zinc-blende CdTe (F-43m), -2% biaxial strain in the (001) plane / Stillinger-Weber (force field) / E_strained − E_unstrained 4.147 meV/atom / half-trace of the in-plane stress tensor (compression negative) -0.983 GPa
MgO, +3.38% shear strain between [001] and [110] / PET-MAD-S 1.6 (machine-learned potential) / E_strained − E_unstrained 5.226 meV/atom / τ 5.332 GPa
InN, +1.5% biaxial strain in the (0001) plane / GFN1-xTB (tight binding) / E_strained − E_unstrained 3.200 meV/atom / half-trace of the in-plane stress tensor (compression negative) 1.938 GPa
SiC (P3m1), -0.75% biaxial strain in the (0001) plane / PET-OMat-S (machine-learned potential) / E_strained − E_unstrained 2.010 meV/atom / half-trace of the in-plane stress tensor (compression negative) -4.096 GPa
rocksalt CaS (Fm-3m), +1.6% biaxial strain in the (111) plane, other dimensions held / PBE+D3 / E_strained − E_unstrained 4.679 meV/atom / half-trace of the in-plane stress tensor (compression negative) 2.080 GPa
w-BN, -2.4% biaxial strain in the (10-10) plane / PET-OMat-S (machine-learned potential) / E_strained − E_unstrained 22.57 meV/atom / half-trace of the in-plane stress tensor (compression negative) -26.56 GPa
fluorite CdF₂, +2.25% biaxial strain in the (001) plane, other dimensions held / DFT-PBEsol / E_strained − E_unstrained 8.737 meV/atom / half-trace of the in-plane stress tensor (compression negative) 5.207 GPa
bcc Ta, +1.5% biaxial strain in the (001) plane, other dimensions held / PET-MAD-S 1.6 (machine-learned potential) / E_strained − E_unstrained 7.257 meV/atom / half-trace of the in-plane stress tensor (compression negative) 4.169 GPa
LiF (Fm-3m), +1% uniaxial strain along [001] / DFT-r2SCAN / E_strained − E_unstrained 0.108 meV/atom / longitudinal stress in uniaxial tension (+) or compression (−) 1.351 GPa
rock-salt TiN (Fm-3m), +2% uniaxial strain along [111] / MEAM (force field) / E_strained − E_unstrained 5.371 meV/atom / longitudinal stress in uniaxial tension (+) or compression (−) 8.999 GPa
NiB (Cmcm), +2% biaxial strain in the (001) plane / PET-MAD-S 1.6 (machine-learned potential) / E_strained − E_unstrained 8.552 meV/atom / half-trace of the in-plane stress tensor (compression negative) 8.436 GPa
bcc Na, +2.25% shear strain between [110] and [001] / SevenNet-l3i5 (machine-learned potential) / E_strained − E_unstrained 0.249 meV/atom / τ 0.097 GPa
Sc₂GaN₃ (I4/mmm), -3% uniaxial strain along [001] / MACE-MPA-0 (machine-learned potential) / E_strained − E_unstrained 8.042 meV/atom / longitudinal stress in uniaxial tension (+) or compression (−) -8.069 GPa
GeC (R-3m), +1% uniaxial strain along [1-100] / PET-MAD-S 1.6 (machine-learned potential) / E_strained − E_unstrained 1.348 meV/atom / longitudinal stress in uniaxial tension (+) or compression (−) 3.398 GPa
NaInO₂ (R-3m), -2.25% uniaxial strain along [0001], other dimensions held / DFT-PBEsol / E_strained − E_unstrained 3.310 meV/atom / longitudinal stress in uniaxial tension (+) or compression (−) -3.446 GPa
ordered AlAs₀.₅Sb₀.₅ (P-4m2), +2.4% uniaxial strain along [001] / DFT-PBEsol / E_strained − E_unstrained 2.878 meV/atom / longitudinal stress in uniaxial tension (+) or compression (−) 1.541 GPa
ceria (CeO₂) (Fm-3m), +0.75% biaxial strain in the (001) plane / WC / E_strained − E_unstrained 1.690 meV/atom / half-trace of the in-plane stress tensor (compression negative) 2.932 GPa
InBPSb (R3m), +3% biaxial strain in the (0001) plane, other dimensions held / PET-OMat-S (machine-learned potential) / E_strained − E_unstrained 18.67 meV/atom / half-trace of the in-plane stress tensor (compression negative) 4.150 GPa
layered LiCoO2 (R-3m), -1.5% biaxial strain in the (0001) plane / RPBE / E_strained − E_unstrained 4.509 meV/atom / half-trace of the in-plane stress tensor (compression negative) -5.906 GPa
delafossite AgInO₂, +4.5% biaxial strain in the (0001) plane, other dimensions held / DFT-PBE / E_strained − E_unstrained 36.40 meV/atom / half-trace of the in-plane stress tensor (compression negative) 8.074 GPa
rock-salt ScN (Fm-3m), +2% uniaxial strain along [001], other dimensions held / DFT-r2SCAN / E_strained − E_unstrained 5.472 meV/atom / longitudinal stress in uniaxial tension (+) or compression (−) 7.384 GPa
fluorite CaF₂, +4.5% biaxial strain in the (001) plane, other dimensions held / DFT (LDA) / E_strained − E_unstrained 35.00 meV/atom / half-trace of the in-plane stress tensor (compression negative) 8.758 GPa
rocksalt SrS (Fm-3m), +0.5% uniaxial strain along [001] / MACE-MPA-0 (machine-learned potential) / E_strained − E_unstrained 0.217 meV/atom / longitudinal stress in uniaxial tension (+) or compression (−) 0.491 GPa
BeZnSe₂ (R3m), +1.5% biaxial strain in the (0001) plane, other dimensions held / DFT-PBEsol / E_strained − E_unstrained 3.926 meV/atom / half-trace of the in-plane stress tensor (compression negative) 2.358 GPa